Relaxed structures from a DFT study of interstitial N at the threading edge (a-type) dislocation in GaN (P63mc)

They can include metastable forms and reference structures, such as a clean host or a free molecule. Learned potentials proposed many of the starting structures, and made any amorphous part.

The defect in the dipole's cell (Ga340N341, charge -3), relaxed in r2SCAN:
681
Lattice="27.1075 0 -0.0001 1.6682 27.6389 -0.0003 0 0 10.3674" pbc="T T T"
Ga 19.39 0.193 0.006
Ga 16 0.385 0.01
Ga 12.591 0.614 0.005
Ga 9.184 0.792 -0.001
Ga 21.087 2.89 0
Ga 17.79 2.976 0.002
Ga 14.435 3.161 0
Ga 22.735 5.624 0.001
Ga 19.528 5.664 0.002
Ga 16.314 5.786 -0.001
Ga 9.905 6.539 0.016
Ga 21.193 8.404 0.006
Ga 24.305 8.397 0.001
Ga 18.107 8.502 0.008
Ga 15.076 8.682 0.002
Ga 19.701 11.243 0.012
Ga 22.754 11.165 0.005
Ga 16.7 11.436 0.009
Ga 13.736 11.678 0.003
Ga 21.239 13.962 0.013
Ga 18.258 14.188 0.016
Ga 15.28 14.413 0.014
Ga 12.273 14.589 0.006
Ga 19.823 16.917 0.025
Ga 16.848 17.159 0.027
Ga 13.824 17.327 0.017
Ga 7.668 17.39 -0.001
Ga 10.754 17.405 0.008
Ga 18.527 19.886 0.043
Ga 15.46 20.056 0.026
Ga 9.205 20.179 0.005
Ga 12.344 20.157 0.014
Ga 17.35 22.698 0.029
Ga 7.567 22.898 -0.001
Ga 10.815 22.928 0.007
Ga 14.062 22.862 0.016
Ga 22.709 25.029 0.009
Ga 19.26 25.245 0.023
Ga 15.855 25.474 0.015
Ga 12.498 25.642 0.007
Ga 9.189 25.654 0.002
N 22.288 21.295 0.131
Ga 20.696 22.463 0.136
Ga 21.444 19.526 0.169
N 24.121 19.485 1.825
N 2.064 5.789 1.945
N 5.303 5.998 1.921
N 13.095 5.994 1.949
N 9.926 6.41 1.911
N 24.298 8.403 1.947
N 27.397 8.494 1.94
N 3.345 8.679 1.928
N 15.076 8.706 1.947
N 6.285 8.964 1.883
N 12.145 8.998 1.917
N 9.222 9.268 1.859
N 22.752 11.173 1.943
N 25.805 11.221 1.934
N 1.71 11.408 1.931
N 4.682 11.66 1.919
N 13.747 11.699 1.941
N 7.673 11.888 1.916
N 10.759 11.905 1.919
N 24.277 13.929 1.922
N 21.242 13.967 1.942
N 27.266 14.13 1.923
N 3.136 14.38 1.927
N 6.141 14.584 1.929
N 12.285 14.611 1.944
N 9.213 14.658 1.935
N 22.767 16.599 1.894
N 25.719 16.825 1.9
N 1.573 17.106 1.918
N 4.592 17.3 1.932
N 7.664 17.405 1.941
N 10.756 17.419 1.95
N 27.021 19.821 1.893
N 2.952 19.997 1.925
N 6.064 20.124 1.941
N 24.723 22.349 1.916
N 28.095 22.586 1.933
N 4.29 22.757 1.945
N 22.723 0.128 1.965
N 19.392 0.173 1.974
N 26.094 0.236 1.958
N 2.38 0.403 1.958
N 15.994 0.364 1.973
N 5.781 0.578 1.962
N 12.594 0.575 1.972
N 9.186 0.751 1.977
N 21.087 2.877 1.963
N 24.369 2.884 1.959
N 0.586 2.987 1.956
N 17.792 2.959 1.967
N 14.436 3.136 1.966
N 3.954 3.15 1.956
N 7.395 3.371 1.957
N 11.008 3.365 1.967
N 22.732 5.62 1.957
N 19.529 5.663 1.96
N 25.944 5.661 1.953
N 16.32 5.786 1.959
N 21.192 8.412 1.952
N 18.109 8.516 1.954
N 19.708 11.256 1.951
N 16.712 11.458 1.953
N 18.269 14.206 1.958
N 15.293 14.434 1.955
N 19.822 16.93 1.965
N 16.85 17.176 1.969
N 13.828 17.342 1.959
N 18.501 19.89 1.98
N 15.445 20.062 1.97
N 9.203 20.181 1.952
N 12.338 20.16 1.961
N 20.557 22.479 2.037
N 17.299 22.687 1.983
N 7.563 22.881 1.956
N 10.808 22.915 1.964
N 14.045 22.851 1.972
N 22.701 24.997 1.98
N 26.156 25.125 1.955
N 19.232 25.249 1.985
N 2.464 25.317 1.951
N 15.845 25.45 1.977
N 5.835 25.487 1.957
N 9.183 25.624 1.966
N 12.496 25.616 1.973
N 21.451 19.567 2.065
Ga 23 21.083 2.31
Ga 11.294 5.231 2.535
Ga 10.562 8.107 2.534
Ga 25.649 18.656 2.522
Ga 26.48 21.598 2.544
Ga 19.423 2.023 2.595
Ga 22.728 1.98 2.591
Ga 26.059 2.076 2.589
Ga 2.314 2.239 2.591
Ga 16.068 2.2 2.596
Ga 5.704 2.407 2.609
Ga 12.663 2.424 2.595
Ga 9.193 2.64 2.603
Ga 21.12 4.72 2.595
Ga 24.352 4.727 2.592
Ga 0.494 4.826 2.589
Ga 17.887 4.803 2.594
Ga 3.743 4.986 2.587
Ga 14.627 4.975 2.581
Ga 19.617 7.502 2.6
Ga 22.745 7.458 2.597
Ga 25.881 7.498 2.592
Ga 1.89 7.62 2.588
Ga 16.519 7.623 2.599
Ga 4.945 7.806 2.588
Ga 13.475 7.814 2.59
Ga 21.209 10.243 2.6
Ga 24.294 10.232 2.593
Ga 27.368 10.323 2.588
Ga 18.15 10.351 2.604
Ga 3.283 10.509 2.581
Ga 15.144 10.546 2.598
Ga 6.244 10.781 2.578
Ga 12.179 10.801 2.585
Ga 9.222 11.005 2.59
Ga 22.753 12.992 2.594
Ga 25.823 13.039 2.583
Ga 19.697 13.08 2.606
Ga 1.72 13.238 2.579
Ga 16.713 13.298 2.606
Ga 4.698 13.479 2.581
Ga 13.735 13.522 2.6
Ga 7.692 13.679 2.587
Ga 10.737 13.696 2.595
Ga 24.297 15.731 2.572
Ga 21.219 15.776 2.6
Ga 18.27 16.044 2.617
Ga 27.276 15.958 2.569
Ga 3.138 16.211 2.577
Ga 15.292 16.268 2.61
Ga 6.153 16.398 2.587
Ga 12.272 16.427 2.604
Ga 9.212 16.471 2.594
Ga 22.771 18.355 2.582
Ga 1.483 18.942 2.564
Ga 16.928 19.019 2.62
Ga 4.539 19.128 2.58
Ga 7.646 19.231 2.591
Ga 10.765 19.246 2.6
Ga 13.868 19.172 2.61
Ga 18.916 21.707 2.596
Ga 2.688 21.811 2.568
Ga 15.636 21.892 2.603
Ga 5.957 21.952 2.582
Ga 9.192 22.014 2.593
Ga 12.41 21.994 2.601
Ga 20.889 24.23 2.605
Ga 24.464 24.163 2.563
Ga 27.916 24.405 2.569
Ga 17.49 24.51 2.6
Ga 4.192 24.584 2.582
Ga 7.537 24.721 2.589
Ga 14.132 24.69 2.601
Ga 10.834 24.758 2.596
Ga 22.716 26.87 2.591
Ga 26.101 26.964 2.585
Ga 2.394 27.147 2.586
Ga 19.315 27.072 2.595
Ga 5.788 27.323 2.593
Ga 15.913 27.288 2.599
Ga 9.182 27.482 2.594
Ga 12.52 27.474 2.596
Ga 6.83 5.071 2.68
Ga 7.847 8.306 2.682
Ga 19.897 18.768 2.666
N 10.621 8.146 4.45
N 25.687 18.607 4.448
N 23.179 21.105 4.418
N 26.05 2.095 4.548
N 2.298 2.261 4.548
N 21.122 4.728 4.55
N 24.345 4.735 4.546
N 0.474 4.834 4.539
N 17.901 4.809 4.549
N 3.715 4.995 4.527
N 14.672 4.972 4.538
N 6.909 5.164 4.499
N 11.412 5.194 4.497
N 19.621 7.496 4.545
N 22.742 7.455 4.542
N 25.871 7.495 4.536
N 1.869 7.611 4.526
N 16.536 7.611 4.541
N 4.909 7.792 4.509
N 13.511 7.796 4.529
N 7.843 8.05 4.484
N 21.203 10.232 4.541
N 24.292 10.223 4.534
N 18.145 10.335 4.544
N 27.369 10.311 4.527
N 3.283 10.5 4.519
N 15.144 10.53 4.54
N 6.254 10.75 4.507
N 12.187 10.8 4.514
N 9.221 10.967 4.505
N 22.748 12.977 4.531
N 25.831 13.022 4.519
N 19.682 13.061 4.543
N 1.734 13.221 4.518
N 16.706 13.283 4.549
N 4.712 13.464 4.519
N 13.729 13.51 4.538
N 7.704 13.664 4.517
N 10.733 13.678 4.526
N 24.302 15.707 4.498
N 21.204 15.75 4.529
N 27.291 15.932 4.504
N 3.151 16.194 4.519
N 6.164 16.386 4.526
N 12.269 16.413 4.544
N 9.216 16.46 4.534
N 22.763 18.326 4.49
N 1.493 18.921 4.507
N 4.544 19.119 4.527
N 7.649 19.226 4.538
N 10.767 19.239 4.548
N 26.483 21.6 4.516
N 2.684 21.818 4.531
N 5.957 21.96 4.543
N 24.455 24.207 4.54
N 27.91 24.433 4.535
N 4.188 24.606 4.544
N 2.388 27.174 4.547
N 19.425 2.044 4.559
N 22.727 1.999 4.554
N 16.082 2.221 4.558
N 5.697 2.439 4.565
N 12.689 2.442 4.561
N 9.214 2.676 4.575
N 18.275 16.039 4.56
N 15.288 16.251 4.553
N 19.928 18.783 4.6
N 16.936 19.001 4.569
N 13.87 19.16 4.558
N 18.864 21.695 4.574
N 15.63 21.89 4.57
N 9.194 22.019 4.551
N 12.411 21.996 4.56
N 20.906 24.313 4.578
N 17.486 24.539 4.575
N 7.539 24.739 4.553
N 14.131 24.706 4.568
N 10.836 24.77 4.56
N 22.713 26.901 4.565
N 26.097 26.988 4.552
N 19.318 27.111 4.564
N 5.784 27.347 4.555
N 15.919 27.314 4.565
N 9.186 27.505 4.562
N 12.524 27.495 4.566
Ga 25.723 16.811 5.147
Ga 24.136 19.481 5.078
Ga 26.999 19.8 5.141
Ga 24.616 22.325 5.092
Ga 28.067 22.6 5.149
Ga 22.724 0.148 5.18
Ga 19.391 0.197 5.19
Ga 26.093 0.26 5.177
Ga 2.381 0.441 5.181
Ga 15.995 0.393 5.194
Ga 5.781 0.633 5.195
Ga 12.595 0.608 5.189
Ga 9.184 0.797 5.189
Ga 21.089 2.889 5.184
Ga 24.373 2.899 5.18
Ga 0.588 3.011 5.177
Ga 17.794 2.976 5.186
Ga 3.957 3.193 5.177
Ga 14.445 3.156 5.184
Ga 11.024 3.406 5.186
Ga 7.383 3.492 5.214
Ga 22.736 5.623 5.184
Ga 19.534 5.664 5.186
Ga 25.947 5.664 5.179
Ga 2.068 5.788 5.175
Ga 16.332 5.785 5.182
Ga 5.319 5.994 5.179
Ga 13.146 5.985 5.179
Ga 21.192 8.404 5.19
Ga 24.302 8.396 5.185
Ga 18.106 8.503 5.192
Ga 27.405 8.481 5.181
Ga 3.353 8.659 5.175
Ga 15.076 8.685 5.189
Ga 6.328 8.889 5.192
Ga 12.144 8.986 5.171
Ga 9.17 9.161 5.177
Ga 19.699 11.242 5.196
Ga 22.753 11.162 5.189
Ga 25.816 11.207 5.182
Ga 1.729 11.386 5.175
Ga 16.7 11.44 5.194
Ga 4.709 11.621 5.177
Ga 13.731 11.677 5.187
Ga 7.678 11.841 5.171
Ga 10.736 11.861 5.183
Ga 24.285 13.92 5.179
Ga 21.235 13.956 5.195
Ga 27.283 14.111 5.169
Ga 18.263 14.197 5.202
Ga 3.156 14.353 5.172
Ga 15.279 14.413 5.198
Ga 6.157 14.554 5.177
Ga 9.21 14.632 5.183
Ga 12.269 14.584 5.192
Ga 22.77 16.599 5.184
Ga 19.848 16.935 5.221
Ga 1.579 17.084 5.163
Ga 16.851 17.161 5.211
Ga 4.6 17.281 5.175
Ga 13.823 17.323 5.203
Ga 7.668 17.39 5.184
Ga 10.753 17.404 5.192
Ga 21.561 19.625 5.2
Ga 18.525 19.884 5.246
Ga 2.941 19.989 5.166
Ga 6.061 20.121 5.179
Ga 15.459 20.053 5.212
Ga 9.203 20.179 5.189
Ga 12.343 20.156 5.199
Ga 17.294 22.708 5.22
Ga 4.281 22.775 5.172
Ga 7.562 22.898 5.183
Ga 10.81 22.928 5.192
Ga 14.049 22.863 5.201
Ga 22.703 25.027 5.193
Ga 26.14 25.135 5.168
Ga 2.456 25.345 5.174
Ga 19.224 25.293 5.216
Ga 5.835 25.521 5.182
Ga 15.846 25.479 5.199
Ga 12.494 25.643 5.192
Ga 9.186 25.657 5.187
Ga 10.229 6.489 5.253
Ga 20.399 22.616 5.313
N 24.185 19.462 7.012
N 22.723 0.126 7.148
N 26.092 0.231 7.141
N 2.38 0.402 7.141
N 21.088 2.876 7.147
N 24.368 2.882 7.143
N 0.581 2.983 7.14
N 3.947 3.149 7.141
N 22.73 5.621 7.14
N 19.536 5.664 7.143
N 25.931 5.66 7.135
N 2.027 5.784 7.131
N 16.344 5.785 7.143
N 5.188 5.994 7.108
N 13.165 5.982 7.139
N 10.172 6.415 7.076
N 21.192 8.415 7.136
N 24.294 8.405 7.131
N 18.112 8.52 7.138
N 27.386 8.495 7.125
N 3.318 8.691 7.113
N 15.083 8.711 7.13
N 6.292 8.95 7.108
N 12.153 9.013 7.094
N 9.133 9.15 7.083
N 22.751 11.177 7.127
N 25.803 11.223 7.119
N 19.71 11.263 7.135
N 1.709 11.411 7.115
N 16.716 11.467 7.137
N 4.692 11.656 7.113
N 13.747 11.705 7.124
N 7.668 11.875 7.097
N 10.733 11.871 7.108
N 24.276 13.937 7.107
N 21.246 13.978 7.126
N 27.269 14.126 7.106
N 18.281 14.228 7.143
N 3.14 14.379 7.113
N 15.296 14.439 7.138
N 6.145 14.58 7.114
N 12.278 14.6 7.129
N 9.212 14.652 7.119
N 22.77 16.618 7.094
N 25.73 16.812 7.076
N 1.578 17.104 7.103
N 4.596 17.299 7.115
N 13.831 17.339 7.143
N 7.667 17.404 7.125
N 10.758 17.417 7.134
N 21.561 19.762 7.125
N 27.041 19.816 7.076
N 2.963 19.999 7.107
N 6.069 20.125 7.125
N 9.207 20.181 7.136
N 12.344 20.159 7.145
N 24.693 22.337 7.075
N 20.547 22.506 7.148
N 28.098 22.591 7.108
N 4.294 22.762 7.127
N 7.565 22.885 7.139
N 10.809 22.917 7.148
N 26.151 25.112 7.135
N 2.464 25.316 7.134
N 5.84 25.5 7.142
N 19.393 0.171 7.157
N 15.998 0.36 7.157
N 5.791 0.621 7.156
N 12.6 0.569 7.156
N 9.187 0.764 7.161
N 17.797 2.958 7.151
N 14.449 3.131 7.151
N 11.033 3.362 7.155
N 7.419 3.473 7.164
N 19.861 16.984 7.156
N 16.86 17.184 7.151
N 18.526 19.907 7.173
N 15.459 20.061 7.155
N 17.304 22.688 7.171
N 14.048 22.851 7.157
N 22.707 24.998 7.164
N 19.234 25.251 7.173
N 15.846 25.448 7.16
N 9.183 25.633 7.151
N 12.495 25.619 7.157
Ga 4.927 7.797 7.749
Ga 9.185 10.918 7.745
Ga 22.77 18.394 7.723
Ga 25.697 18.624 7.715
Ga 1.502 18.94 7.75
Ga 23.279 21.046 7.664
Ga 26.514 21.593 7.708
Ga 2.696 21.813 7.747
Ga 24.467 24.167 7.749
Ga 19.425 2.022 7.78
Ga 22.728 1.979 7.775
Ga 26.057 2.072 7.771
Ga 2.318 2.24 7.772
Ga 16.074 2.195 7.783
Ga 12.674 2.415 7.78
Ga 5.75 2.504 7.782
Ga 9.177 2.672 7.778
Ga 21.122 4.719 7.78
Ga 24.346 4.725 7.776
Ga 0.478 4.823 7.772
Ga 17.899 4.802 7.781
Ga 3.729 4.986 7.771
Ga 14.665 4.968 7.779
Ga 11.387 5.204 7.778
Ga 7.094 5.463 7.805
Ga 19.618 7.503 7.784
Ga 22.743 7.459 7.781
Ga 25.876 7.497 7.776
Ga 1.881 7.614 7.77
Ga 16.524 7.625 7.783
Ga 7.814 7.804 7.768
Ga 13.48 7.816 7.768
Ga 10.574 8.129 7.752
Ga 21.209 10.246 7.784
Ga 24.293 10.234 7.777
Ga 27.368 10.324 7.771
Ga 18.152 10.356 7.787
Ga 3.285 10.511 7.763
Ga 15.146 10.552 7.78
Ga 6.263 10.73 7.762
Ga 12.181 10.806 7.773
Ga 22.754 12.996 7.778
Ga 25.822 13.041 7.768
Ga 19.7 13.088 7.79
Ga 1.724 13.236 7.763
Ga 16.721 13.31 7.788
Ga 4.704 13.471 7.765
Ga 13.738 13.526 7.784
Ga 7.695 13.661 7.769
Ga 10.727 13.672 7.775
Ga 24.301 15.738 7.761
Ga 21.225 15.786 7.792
Ga 27.285 15.949 7.751
Ga 18.295 16.075 7.797
Ga 3.144 16.209 7.761
Ga 15.301 16.272 7.795
Ga 6.157 16.394 7.77
Ga 12.273 16.42 7.786
Ga 9.214 16.465 7.778
Ga 19.989 18.857 7.806
Ga 16.95 19.021 7.81
Ga 4.547 19.128 7.764
Ga 7.65 19.23 7.774
Ga 10.769 19.244 7.783
Ga 13.876 19.171 7.793
Ga 18.922 21.714 7.82
Ga 15.639 21.891 7.797
Ga 5.96 21.954 7.765
Ga 9.194 22.015 7.777
Ga 12.412 21.994 7.786
Ga 20.91 24.242 7.805
Ga 27.919 24.406 7.754
Ga 17.489 24.514 7.793
Ga 4.197 24.591 7.764
Ga 7.538 24.726 7.773
Ga 14.132 24.691 7.786
Ga 10.833 24.762 7.779
Ga 22.718 26.874 7.778
Ga 26.101 26.959 7.764
Ga 2.396 27.147 7.768
Ga 19.317 27.073 7.792
Ga 5.801 27.346 7.773
Ga 15.916 27.285 7.786
Ga 9.18 27.498 7.776
Ga 12.518 27.481 7.779
N 22.731 18.394 9.644
N 25.704 18.597 9.637
N 23.474 21.217 9.612
N 19.423 2.043 9.743
N 22.727 2.003 9.738
N 26.053 2.103 9.731
N 16.078 2.22 9.744
N 2.299 2.261 9.732
N 5.691 2.43 9.74
N 12.676 2.454 9.747
N 21.119 4.729 9.735
N 24.345 4.738 9.731
N 0.476 4.838 9.726
N 17.892 4.811 9.736
N 3.721 4.993 9.726
N 14.64 4.981 9.736
N 6.956 5.156 9.706
N 11.31 5.243 9.736
N 19.622 7.496 9.729
N 22.743 7.456 9.726
N 25.875 7.497 9.721
N 1.881 7.613 9.712
N 16.537 7.61 9.724
N 4.935 7.778 9.691
N 13.515 7.798 9.706
N 7.955 7.973 9.726
N 10.642 8.156 9.661
N 21.205 10.232 9.725
N 24.294 10.224 9.718
N 18.147 10.335 9.727
N 27.372 10.312 9.71
N 3.291 10.492 9.704
N 15.146 10.528 9.723
N 6.28 10.722 9.699
N 12.192 10.802 9.704
N 9.228 11.007 9.661
N 22.749 12.98 9.714
N 25.829 13.027 9.703
N 19.686 13.064 9.726
N 1.737 13.216 9.703
N 16.703 13.277 9.73
N 4.719 13.453 9.705
N 13.73 13.511 9.723
N 7.703 13.667 9.701
N 10.737 13.688 9.706
N 24.296 15.724 9.685
N 21.209 15.759 9.716
N 27.296 15.927 9.687
N 18.259 16.022 9.736
N 3.156 16.188 9.703
N 15.286 16.251 9.737
N 6.165 16.386 9.71
N 12.27 16.417 9.726
N 9.216 16.462 9.717
N 19.897 18.743 9.738
N 1.502 18.918 9.691
N 4.549 19.118 9.711
N 7.651 19.226 9.722
N 10.768 19.24 9.731
N 13.87 19.163 9.74
N 26.555 21.608 9.682
N 2.705 21.817 9.712
N 5.963 21.959 9.726
N 9.197 22.019 9.735
N 12.417 21.997 9.744
N 24.495 24.244 9.723
N 27.923 24.44 9.72
N 4.192 24.606 9.727
N 7.541 24.738 9.737
N 10.839 24.769 9.743
N 22.719 26.907 9.749
N 26.107 27.009 9.73
N 2.391 27.179 9.73
N 5.783 27.344 9.736
N 9.187 27.5 9.746
N 12.525 27.493 9.75
N 9.201 2.663 9.755
N 16.93 18.998 9.753
N 18.927 21.7 9.78
N 15.648 21.893 9.758
N 20.932 24.288 9.768
N 17.496 24.536 9.759
N 14.136 24.706 9.751
N 19.323 27.094 9.755
N 15.918 27.314 9.751
Ga 3.961 3.188 10.35
Ga 7.362 3.469 10.338
Ga 5.364 5.965 10.305
Ga 6.399 8.841 10.31
Ga 9.195 9.225 10.297
Ga 4.725 11.603 10.347
Ga 7.683 11.847 10.349
Ga 22.767 16.644 10.35
Ga 25.733 16.803 10.341
Ga 1.584 17.08 10.346
Ga 24.154 19.45 10.293
Ga 27.013 19.798 10.33
Ga 24.832 22.414 10.344
Ga 28.11 22.608 10.342
Ga 22.727 0.153 10.364
Ga 26.1 0.271 10.361
Ga 2.384 0.443 10.362
Ga 5.779 0.626 10.359
Ga 24.374 2.902 10.363
Ga 0.592 3.014 10.359
Ga 10.992 3.423 10.363
Ga 25.949 5.666 10.363
Ga 2.075 5.79 10.351
Ga 13.075 6.004 10.355
Ga 27.413 8.482 10.361
Ga 3.38 8.649 10.35
Ga 12.156 8.982 10.359
Ga 25.818 11.21 10.364
Ga 1.736 11.381 10.357
Ga 10.745 11.876 10.355
Ga 24.282 13.93 10.362
Ga 27.286 14.107 10.354
Ga 3.161 14.346 10.354
Ga 6.156 14.555 10.359
Ga 9.212 14.635 10.364
Ga 4.601 17.28 10.359
Ga 2.948 19.988 10.353
Ga 6.064 20.121 10.363
Ga 4.292 22.776 10.356
Ga 26.162 25.17 10.357
Ga 2.464 25.352 10.358
Ga 5.836 25.52 10.363
